DFT results

At the GGA-PBEsol level, HgMnTe2 [Cm, no. 8] shows a mean distance from the Hg site to its 4 nearest neighbours of 2.804 Å.